Computed values

r²SCAN gives Pr4B4O11F2 (space group C2/c) an atomic volume of 11.1 Å3/atom.

r²SCAN predicts that LiNpO₆As (space group #2) has an atomic volume of 14.3 Å3/atom.

r²SCAN gives GaInMgO₄ (space group #74) an atomic volume of 11.3 Å3/atom.

r²SCAN gives RuMgLa₂Ca (space group #123) an atomic volume of 32.3 Å3/atom.

r²SCAN predicts that Ir₉W₂V (space group #123) has an atomic volume of 14.3 Å3/atom.

r²SCAN gives CuBaO₂Br (space group #63) an atomic volume of 21.9 Å3/atom.

r²SCAN predicts that Y₂PSe (space group #59) has an atomic volume of 23.4 Å3/atom.

r²SCAN gives Mn₃Ta₅ (space group #123) an atomic volume of 15.2 Å3/atom.

r²SCAN predicts that Ga₂ZnCu₄Y (space group #166) has an atomic volume of 15.2 Å3/atom.

r²SCAN+rVV10 predicts that Hg₂Rb₃Cl₅F₂ (space group #139) has an atomic volume of 28.0 Å3/atom.

r²SCAN+U predicts that Ba2LaUO6 (space group I4/m) has an atomic volume of 17.6 Å3/atom.

r²SCAN predicts that Sc4PdPt5 (space group C2/m) has an atomic volume of 17.7 Å3/atom.